First-principles data

Calculations on aqueous-phase [Cu(C$_2$H$_3$N$_3$)(H$_2$O)$_5$]2+ (octahedral, doublet, ligand bound by 1 ring N, protonated at ring N; ligand, in any protonation state: 1,2,4-triazole) with B3LYP-D4/C-PCM with no outer waters yield a r(O–H) for the most positive H of 0.973 Å, a ZPE of 482.5 kJ mol⁻¹ and a coordination number of the Cu center of 6.
Calculations on [Cu(C$_6$H$_5$O$_7$)(H$_2$O)$_3$]− in water (octahedral, doublet, ligand bound by 1 alcohol OH and 2 carboxyl O, protonated at coordinated alcohol O; ligand, in any protonation state: citrate) with B3LYP-D4/C-PCM with no outer waters yield a r(O–H) for the most positive H of 0.972 Å, a ZPE of 501.4 kJ mol⁻¹ and a coordination number of the Cu center of 6.
Calculations on aqueous [Pd(C2H3O2)(H2O)3]⁺ (square planar, singlet, ligand bound by 1 carboxyl O; ligand, in any protonation state: acetate) with B3LYP-D4/C-PCM with no outer waters yield a r(O–H) for the most positive H of 0.975 Å, a ZPE of 334.4 kJ mol⁻¹ and a coordination number of the Pd center of 4.
Calculations on [Fe(C$_{10}$H$_{12}$N$_2$O$_8$)(H$_2$O)]− in water (pentagonal bipyramidal, sextet, ligand bound by 2 amine N and 4 carboxyl O; ligand, in any protonation state: ethylenediaminetetraacetate) with B3LYP-D4/C-PCM with no outer waters (remark: a ligand is largely a radical, so the oxidation state is only formal) yield a r(O–H) for the most positive H of 0.970 Å, a ZPE of 691.0 kJ mol⁻¹ and a coordination number of the Fe center of 7.
With B3LYP-D4/C-PCM with no outer waters, we obtain for aqueous-phase [Ce(H$_3$SiO$_4$)(H$_2$O)$_7$]3+ (square antiprismatic, singlet, ligand bound by 1 O, protonated at O ×3; ligand, in any protonation state: silicate) a r(O–H) for the most positive H of 0.972 Å, a ZPE of 570.4 kJ mol⁻¹ and a coordination number of the Ce center of 8.
With B3LYP-D4/C-PCM with no outer waters, we obtain for [Ga(S$_2$O$_3$)(H$_2$O)$_5$]+ in water (octahedral, singlet, ligand bound by 1 S; ligand, in any protonation state: thiosulfate) a r(O–H) for the most positive H of 0.974 Å, a ZPE of 375.4 kJ mol⁻¹ and a coordination number of the Ga center of 6.
Calculations on [FeF$_3$(OH)(H$_2$O)$_2$]− in water (distorted octahedral, sextet) with B3LYP-D4/C-PCM with no outer waters yield a r(O–H) for the most positive H of 0.971 Å, a ZPE of 171.9 kJ mol⁻¹ and a coordination number of the Fe center of 6.
Calculations on [GeF$_5$(H$_2$O)]− in water (octahedral, singlet) with B3LYP-D4/C-PCM with no outer waters yield a r(O–H) for the most positive H of 0.974 Å, a ZPE of 94.9 kJ mol⁻¹ and a coordination number of the Ge center of 6.
With B3LYP-D4/C-PCM with no outer waters, we obtain for [MoCl$_5$(H$_2$O)]− in water (octahedral, triplet) a r(O–H) for the most positive H of 0.973 Å, a ZPE of 80.3 kJ mol⁻¹ and a coordination number of the Mo center of 6.
Calculations on aqueous-phase [In(C$_2$H$_7$NO)(OH)(H$_2$O)$_3$]2+ (distorted octahedral, singlet, ligand bound by 1 alcohol OH and 1 amine N, protonated at coordinated alcohol O; ligand, in any protonation state: ethanolamine) with B3LYP-D4/C-PCM with no outer waters yield a r(O–H) for the most positive H of 0.973 Å, a ZPE of 493.2 kJ mol⁻¹ and a coordination number of the In center of 6.
Calculations on the aqueous [InCl$_2$(OH)(H$_2$O)$_3$] complex (octahedral, singlet) with B3LYP-D4/C-PCM with no outer waters yield a r(O–H) for the most positive H of 0.973 Å, a ZPE of 229.2 kJ mol⁻¹ and a coordination number of the In center of 6.
With B3LYP-D4/C-PCM with no outer waters, we obtain for aqueous-phase [Cu(OH)4]− (square planar, singlet) a r(O–H) for the most positive H of 0.970 Å, a ZPE of 139.3 kJ mol⁻¹, a ν$_{sym}$(Cu–ligand) in the harmonic approximation of 529 cm^-1 and a coordination number of the Cu center of 4.
With B3LYP-D4/C-PCM with no outer waters, we obtain for [Si(C$_6$H$_4$NO$_2$)(OH)$_4$]− in water (octahedral, singlet, ligand bound by 1 carboxyl O and 1 ring N; ligand, in any protonation state: picolinate) a r(O–H) for the most positive H of 0.966 Å, a ZPE of 396.0 kJ mol⁻¹ and a coordination number of the Si center of 6.
Calculations on [MoCl$_2$(OH)$_2$(H$_2$O)$_2$]− in water (octahedral, quartet) with B3LYP-D4/C-PCM with no outer waters yield a r(O–H) for the most positive H of 0.972 Å, a ZPE of 198.9 kJ mol⁻¹ and a coordination number of the Mo center of 6.
With B3LYP-D4/C-PCM with no outer waters, we obtain for aqueous [Cd(OH)3(H2O)]⁻ (distorted tetrahedral, singlet) a r(O–H) for the most positive H of 0.971 Å, a ZPE of 152.2 kJ mol⁻¹ and a coordination number of the Cd center of 4.
Calculations on aqueous [Co(NH3)5(OH)]²⁺ (octahedral, singlet) with B3LYP-D4/C-PCM with no outer waters yield a r(O–H) for the most positive H of 0.968 Å, a ZPE of 556.5 kJ mol⁻¹ and a coordination number of the Co center of 6.
Calculations on aqueous-phase [Ga(C$_3$H$_4$N$_2$)(OH)(H$_2$O)$_4$]2+ (octahedral, singlet, ligand bound by 1 ring N, protonated at ring N; ligand, in any protonation state: pyrazole) with B3LYP-D4/C-PCM with no outer waters yield a r(O–H) for the most positive H of 0.973 Å, a ZPE of 491.0 kJ mol⁻¹ and a coordination number of the Ga center of 6.
Calculations on the aqueous [AsCl$_2$(OH)] complex (trigonal pyramidal, singlet) with B3LYP-D4/C-PCM with no outer waters yield a r(O–H) for the most positive H of 0.976 Å, a ZPE of 40.7 kJ mol⁻¹ and a coordination number of the As center of 3.
Calculations on aqueous [HfCl(OH)5]²⁻ (octahedral, singlet) with B3LYP-D4/C-PCM with no outer waters yield a r(O–H) for the most positive H of 0.967 Å, a ZPE of 159.4 kJ mol⁻¹ and a coordination number of the Hf center of 6.
Calculations on the aqueous [Ce(NH$_3$)(H$_2$O)$_8$]4+ complex (tricapped trigonal prismatic, singlet) with B3LYP-D4/C-PCM with no outer waters yield a r(O–H) for the most positive H of 0.972 Å, a ZPE of 610.9 kJ mol⁻¹ and a coordination number of the Ce center of 9.
Calculations on aqueous [Zn(HO2)3(H2O)2]⁻ (trigonal bipyramidal, singlet, ligand bound by 3 O, protonated at O ×3; ligand, in any protonation state: peroxide) with B3LYP-D4/C-PCM with no outer waters yield a r(O–H) for the most positive H of 0.970 Å, a ZPE of 259.4 kJ mol⁻¹ and a coordination number of the Zn center of 5.
With B3LYP-D4/C-PCM with no outer waters, we obtain for the aqueous [ReO$_3$(H$_3$SiO$_4$)(H$_2$O)$_2$] complex (distorted octahedral, singlet, ligand bound by 1 O, protonated at O ×3; ligand, in any protonation state: silicate) a r(O–H) for the most positive H of 0.972 Å, a ZPE of 282.1 kJ mol⁻¹ and a coordination number of the Re center of 6.
With B3LYP-D4/C-PCM with no outer waters, we obtain for [ZnF(H$_2$O)$_5$]+ in water (octahedral, singlet) a r(O–H) for the most positive H of 0.971 Å, a ZPE of 321.1 kJ mol⁻¹ and a coordination number of the Zn center of 6.
With B3LYP-D4/C-PCM with no outer waters, we obtain for [Y(HO$_2$)(OH)(H$_2$O)$_5$]+ in water (distorted dodecahedral, singlet, ligand bound by 1 O and 1 OH, protonated at coordinated O; ligand, in any protonation state: peroxide) a r(O–H) for the most positive H of 0.971 Å, a ZPE of 384.4 kJ mol⁻¹ and a coordination number of the Y center of 8.
Calculations on [Al(C$_3$H$_2$O$_4$)(H$_2$O)$_4$]+ in water (octahedral, singlet, ligand bound by 2 carboxyl O; ligand, in any protonation state: malonate) with B3LYP-D4/C-PCM with no outer waters yield a r(O–H) for the most positive H of 0.972 Å, a ZPE of 412.0 kJ mol⁻¹ and a coordination number of the Al center of 6.
Calculations on the aqueous [Ta(SO$_3$)(OH)$_3$(H$_2$O)] complex (distorted octahedral, singlet, ligand bound by 2 O; ligand, in any protonation state: sulfite) with B3LYP-D4/C-PCM with no outer waters yield a r(O–H) for the most positive H of 0.972 Å, a ZPE of 194.0 kJ mol⁻¹ and a coordination number of the Ta center of 6.
Calculations on aqueous [Ru(CN)(H2O)5]²⁺ (octahedral, doublet, ligand bound by 1 C; ligand, in any protonation state: cyanide) with B3LYP-D4/C-PCM with no outer waters yield a r(O–H) for the most positive H of 0.974 Å, a ZPE of 360.0 kJ mol⁻¹ and a coordination number of the Ru center of 6.
With B3LYP-D4/C-PCM with no outer waters, we obtain for [Mg(C$_2$H$_4$NO$_2$)(H$_2$O)$_4$]+ in water (octahedral, singlet, ligand bound by 1 amine N and 1 carboxyl O; ligand, in any protonation state: glycinate) a r(O–H) for the most positive H of 0.971 Å, a ZPE of 438.0 kJ mol⁻¹ and a coordination number of the Mg center of 6.
With B3LYP-D4/C-PCM with no outer waters, we obtain for [Cu(CH$_5$N)(H$_2$O)$_3$]+ in water (roughly seesaw, singlet, ligand bound by 1 amine N; ligand, in any protonation state: methylamine) a r(O–H) for the most positive H of 0.970 Å, a ZPE of 360.7 kJ mol⁻¹ and a coordination number of the Cu center of 4.
Calculations on aqueous [Co(H2NSO3)(H2O)5]⁺ (octahedral, quartet, ligand bound by 1 amide N; ligand, in any protonation state: sulfamate) with B3LYP-D4/C-PCM with no outer waters yield a r(O–H) for the most positive H of 0.971 Å, a ZPE of 434.9 kJ mol⁻¹ and a coordination number of the Co center of 6.
Calculations on aqueous H2SO4 (singlet, protonated at sulfuryl O ×2; ligand, in any protonation state: sulfate) with B3LYP-D4/C-PCM with no outer waters yield a r(O–H) for the most positive H of 0.980 Å and a ZPE of 99.7 kJ mol⁻¹.
With B3LYP-D4/C-PCM with no outer waters, we obtain for aqueous-phase [Au(C$_3$H$_4$N$_2$)(H$_2$O)$_3$]3+ (square planar, singlet, ligand bound by 1 ring N, protonated at ring N; ligand, in any protonation state: pyrazole) a r(O–H) for the most positive H of 0.982 Å, a ZPE of 398.6 kJ mol⁻¹ and a coordination number of the Au center of 4.